Computed values

1. MgTi2O4 [Fd-3m]: r²SCAN density of states within about 0.4 eV of the Fermi level 0.438 states/eV per atom, spin polarisation near the Fermi level 77.95 %, largest spin moment on one atom 0.643 μB
2. ZnHgS2 [Cm]: PBE hole mass (harmonic mean over directions) 0.207 m_e